[PBEsol] NbHf₂TiC₄ [#25]: electronic density of states near the Fermi level (within about 0.2 eV) = 0.239 states/eV per atom, G_VRH = 197.6 GPa, VRH Young's modulus = 476.7 GPa, Poisson's ratio (Hill) = 0.206, polycrystalline longitudinal sound velocity = 7.311 km s⁻¹, polycrystalline transverse sound velocity = 4.449 km s⁻¹
[optPBE-vdW] W₃Ta₂Nb [#35]: electronic density of states near the Fermi level (within about 0.2 eV) = 0.765 states/eV per atom
[HSE12+SOC] Ga₂PdCaSi [#44]: electronic density of states near the Fermi level (within about 0.2 eV) = 0.239 states/eV per atom
[LDA] IrGe₂ [#58]: electronic density of states near the Fermi level (within about 0.2 eV) = 0.419 states/eV per atom
[r2SCAN] Al₂NiPt [#119]: electronic density of states near the Fermi level (within about 0.2 eV) = 0.230 states/eV per atom, mean Fermi speed = 8.015 10⁵ m/s, intraband plasma frequency ωp (isotropic average) = 5.644 eV, Drude plasma frequency for light polarized in the basal plane = 6.235 eV, c-axis unscreened plasma energy = 4.219 eV, mean ρ0 × λ over crystal directions = 13.52 10⁻¹⁶ Ω m²
[PBEsol] GaRu₅ [#65]: electronic density of states near the Fermi level (within about 0.2 eV) = 1.218 states/eV per atom, G_VRH = 105.5 GPa, VRH Young's modulus = 280.9 GPa, Poisson's ratio (Hill) = 0.332, polycrystalline longitudinal sound velocity = 5.978 km s⁻¹, polycrystalline transverse sound velocity = 2.999 km s⁻¹
[HSE12s] SnRuMg₂ [#194], same cell size and shape as Mg₂RuGa: electronic density of states near the Fermi level (within about 0.2 eV) = 0.491 states/eV per atom
[PBEsol] SnGe₃ [#156]: electronic density of states near the Fermi level (within about 0.2 eV) = 0.099 states/eV per atom
[HSE06] D03 GaFe₃ [#225], at 4 GPa: electronic density of states near the Fermi level (within about 0.2 eV) = 0.412 states/eV per atom, spin polarisation in the vicinity of the Fermi level = -47.22 %, largest on-site spin moment = 3.161 Bohr magnetons [measured: GaFe3 (Fm-3m) at ambient pressure: ordered moment = 1.5 μB (for Fe, 298 K, site A)]
[HISS] Au₂LaGe₂ [#139]: electronic density of states near the Fermi level (within about 0.2 eV) = 0.197 states/eV per atom
[LDA] MnFe₇ [#229]: electronic density of states near the Fermi level (within about 0.2 eV) = 1.230 states/eV per atom, spin polarisation in the vicinity of the Fermi level = 34.04 %, largest on-site spin moment = 1.902 Bohr magnetons
[rVV10] MnTe2 [P63/mmc] (remark: not the ground state): electronic density of states near the Fermi level (within about 0.2 eV) = 0.593 states/eV per atom, spin polarisation in the vicinity of the Fermi level = 16.96 %, G_VRH = 15.83 GPa, VRH Young's modulus = 41.24 GPa, elastic stiffness constant C11 = 70.58 GPa, elastic stiffness constant C12 = 22.46 GPa
[PBEsol] Heusler InNi₂Ti: electronic density of states near the Fermi level (within about 0.2 eV) = 0.865 states/eV per atom, mean Fermi speed = 2.920 10⁵ m/s
[HSE03] ZnSnSrSb₂ [#36], same cell size and shape as BaSnZnSb₂: electronic density of states near the Fermi level (within about 0.2 eV) = 0.082 states/eV per atom
[PBEsol] RuMo₂ [#139], same cell size and shape as Ta₂Ru: electronic density of states near the Fermi level (within about 0.2 eV) = 1.336 states/eV per atom, mean Fermi speed = 3.852 10⁵ m/s
[HSE06] HfAuAg [I4mm]: electronic density of states near the Fermi level (within about 0.2 eV) = 0.301 states/eV per atom, mean Fermi speed = 2.533 10⁵ m/s
[PBEsol] ScGd₃O [#221], biaxial ε∥ = -1.2%, (001) plane (remark: not the ground state): electronic density of states near the Fermi level (within about 0.2 eV) = 0.995 states/eV per atom, spin polarisation in the vicinity of the Fermi level = -27.64 %, largest on-site spin moment = 6.959 Bohr magnetons, elastic strain energy = 2.274 meV/atom, mean in-plane normal stress in the tension-positive convention = -1.448 GPa
[optB86b-vdW] InSr₂Ba [#139]: electronic density of states near the Fermi level (within about 0.2 eV) = 0.947 states/eV per atom
[LDA] HfZrS3Te [Cm]: electronic density of states near the Fermi level (within about 0.2 eV) = 0.115 states/eV per atom
[OFR2] YLa₂Al [#123]: electronic density of states near the Fermi level (within about 0.2 eV) = 1.379 states/eV per atom, mean Fermi speed = 2.848 10⁵ m/s
[r2SCAN] Ga₅N₄As [#160]: electronic density of states near the Fermi level (within about 0.2 eV) = 0.096 states/eV per atom
[rSCAN] Sc2PdAl6 [P-3m1], on the lattice of Y2PdAl6: electronic density of states near the Fermi level (within about 0.2 eV) = 0.483 states/eV per atom
[r2SCAN] LaMoNAs [P4/nmm], on the lattice of LaRuNAs: electronic density of states near the Fermi level (within about 0.2 eV) = 0.569 states/eV per atom
[r2SCAN] Al₂RhRu₂Ta [#99]: electronic density of states near the Fermi level (within about 0.2 eV) = 0.412 states/eV per atom, intraband plasma frequency ωp (isotropic average) = 2.994 eV, Drude plasma frequency for light polarized in the basal plane = 3.404 eV, c-axis unscreened plasma energy = 1.928 eV, mean ρ0 × λ over crystal directions = 21.27 10⁻¹⁶ Ω m², in-plane ρλ product = 15.40 10⁻¹⁶ Ω m²
[r2SCAN] Al₅PtRu₄ [#123]: electronic density of states near the Fermi level (within about 0.2 eV) = 0.592 states/eV per atom
[r2SCAN] Rh₂BaGe₂ [#139], same cell size and shape as BaAg₂Ge₂: electronic density of states near the Fermi level (within about 0.2 eV) = 0.834 states/eV per atom
[LDA] VNb₂HfC₄ [#139]: electronic density of states near the Fermi level (within about 0.2 eV) = 0.408 states/eV per atom
[PBEsol] Pb2CaSbBr2Cl [P4/mmm]: electronic density of states near the Fermi level (within about 0.2 eV) = 0.178 states/eV per atom
[LDA] MoV₃ [#71]: electronic density of states near the Fermi level (within about 0.2 eV) = 1.284 states/eV per atom, mean Fermi speed = 3.427 10⁵ m/s
[AM05] RhMoZrHf [#216]: electronic density of states near the Fermi level (within about 0.2 eV) = 0.887 states/eV per atom, mean Fermi speed = 3.656 10⁵ m/s
[optB88-vdW] Ti3MgC [Pm-3m], on the lattice of Ti3AlC: electronic density of states near the Fermi level (within about 0.2 eV) = 0.578 states/eV per atom
[rev-vdW-DF2] CsRb3K2As2 [P3m1], -2% uniaxial strain along [0001]: electronic density of states near the Fermi level (within about 0.2 eV) = 0.678 states/eV per atom